{"compound": "CuCr2S4", "space_group": "P2/m, no. 10", "method": "SevenNet-0 (machine-learned potential)", "energy relative to the I41/amd structure [meV/atom]": 120.8}
{"compound": "γ-CuCl", "method": "PET-MAD-S 1.6+D3(BJ) (machine-learned potential)", "energy relative to the I41/amd structure [meV/atom]": -17.67}
{"compound": "MgLu2S4 thiospinel", "system": "Fd-3m input geometry", "method": "MACE-MPA-0+D3(BJ) (machine-learned potential)", "energy relative to the I41/amd structure [meV/atom]": 0.000}